When hexagonal LuAuSn (P6_3mc) is calculated with GGA-PBEsol, the formation energy is -0.82 eV per atom.